First-principles data

LaSbO4 (space group Pbcn); PBE+D3; volume 15.7 Å³/atom
CoAg (space group R-3m); DFT-PBE; volume 14.6 Å³/atom